Computed values

Crystal, Space group, Method, Average volume per atom [Å^3/atom]
intermetallic TcRu3, "P63/mmc, #194", DFT (r2SCAN), 13.6
antiperovskite Co3SnC, Pm-3m, DFT (r2SCAN), 11.2
mercury cadmium selenide HgCd3Se4, "P-43m, #215", r2SCAN+rVV10, 28.6
LiGeF5, "C2/c, #15", DFT (r2SCAN), 12.2